DFT results

- hydrogen-passivated silicon (001) surface with 2×1 periodicity, reaction GaCl3(g) + H* → GaCl2* + HCl(g) (exchange with a surface group; the two bonds swap partners) at a surface Ge atom next to Ge, periodic surface cell, 2.36 nm²: r2SCAN+rVV10 Ga-Ge bond length of the newly formed bond in the product 2.39 Å